{"formula": "RbLuHfO4", "sg": "P2/m", "xc": "HSEsol", "calculated E_g^dir [eV]": 5.21, "crystal density [g cm⁻³]": 8.66}
{"formula": "CaAlSiH", "sg": "P3m1", "xc": "r2SCAN+rVV10", "crystal density [g cm⁻³]": 2.31, "cohesion energy [eV per atom]": 3.76}
{"formula": "CsMn4AsSe3", "sg": "Amm2", "xc": "DFT-HSE06", "calculated E_gap [eV]": 2.5}
{"formula": "SrSn(PO4)2", "sg": "C2/c", "xc": "DFT-HSE06", "formation energy [eV per atom]": -2.5}
{"formula": "La5MgPdSi3", "sg": "Imm2", "case": "spin-restricted", "xc": "DFT-r2SCAN", "crystal density [g cm⁻³]": 5.60, "cohesion energy [eV per atom]": 4.62, "N(E_F) [per eV per atom]": 0.683}
{"formula": "CaGdMg2Au4", "sg": "P4/mmm", "xc": "DFT-r2SCAN", "V/N [Å3/atom]": 21}
{"formula": "BaAg2Ge2", "sg": "I4/mmm", "xc": "DFT-r2SCAN", "G [GPa]": 35, "Young's modulus of elasticity [GPa]": 89}
{"formula": "LiCrGeO4", "sg": "Pnma", "xc": "r2SCAN+U", "V/N [Å3/atom]": 10}
{"formula": "Co3Fe2GeO8", "sg": "R3m", "xc": "r2SCAN+U", "net magnetic moment μ [Bohr magnetons per atom]": 0.6}
{"formula": "1T-MnO2", "sg": "P-3m1", "xc": "r2SCAN+U", "formation energy [eV per atom]": -1.8, "observed": "MnO2 (β, P42/mnm): formation enthalpy -520 kJ/mol, or -1.796 eV/atom (298.15 K)"}
{"formula": "Hg2FeWO6", "sg": "P1", "xc": "r2SCAN+U", "crystal density [g cm⁻³]": 8.05, "energy relative to competing phases [meV atom⁻¹]": 74}
{"formula": "potassium auride (KAu)", "sg": "Fm-3m", "xc": "DFT-PBE", "crystal density [g cm⁻³]": 4.92, "energy relative to competing phases [meV atom⁻¹]": 44, "cohesion energy [eV per atom]": 2.21}